Simulation summary

tetragonal Ba4Zr3TiO12 (space group P4/mmm), (101) slab, outermost layer half a layer of BaO, subsurface ZrO2, BaO and ZrO2, from the bulk band edges
functional: DFT-r2SCAN
E_vac − E_VBM: 4.63 eV

La3NS3 (space group Pnma), (100) surface, ending in LaS over S, from the bulk band edges
functional: DFT-r2SCAN
E_vac − E_VBM: 4.83 eV

tetragonal barium calcium tungstate (Ba2CaWO6) (space group I4/m), (001) slab, outermost layer half a layer of Ba, subsurface O, from the bulk band edges
functional: DFT-r2SCAN
E_vac − E_VBM: 4.22 eV

triclinic KTi2H2F11 (space group P-1), (100) slab, outermost layer 2 F, subsurface F, from the bulk band edges
functional: DFT-r2SCAN
E_vac − E_VBM: 10.32 eV

triclinic In(SeO3)(OH) (space group P-1), (001) slab, outermost layer 2 O, subsurface Se, from the bulk band edges
functional: DFT-HSE06
E_vac − E_VBM: 8.09 eV

triclinic Y2SiO4(CO3) (space group P-1), (001) slab, outermost layer 2 O, subsurface O, from the bulk band edges
functional: DFT-r2SCAN
E_vac − E_VBM: 7.06 eV

Cd3ZnSe4 (space group P-43m), (110) surface, ending in Se over 2 Cd, from the bulk band edges
functional: DFT-HSE06
E_vac − E_VBM: 6.26 eV

monoclinic Be2Si2As3P (space group C2), (11-1) slab, outermost layer SiAs, subsurface BeAs, from the bulk band edges
functional: DFT-r2SCAN
E_vac − E_VBM: 5.46 eV

tetragonal SrSnF4 (space group P4/nmm), (102) slab, outermost layer F, subsurface F and F, from the bulk band edges
functional: DFT-HSE06
E_vac − E_VBM: 6.86 eV

triclinic Na2H4Te2O7 (space group P-1), (010) slab, outermost layer H, subsurface H, O, HO and H, from the bulk band edges
functional: DFT-HSE06
E_vac − E_VBM: 5.81 eV

monoclinic Sr3Al2As4 (space group C2/c), (110) slab, outermost layer AlAs, subsurface Sr, from the bulk band edges
functional: r2SCAN+rVV10
E_vac − E_VBM: 3.79 eV

Rb2Cu2TiS4 (space group P42/mcm), (100) surface, ending in half a plane of Cu over Rb, from the bulk band edges
functional: DFT-HSE06
E_vac − E_VBM: 4.22 eV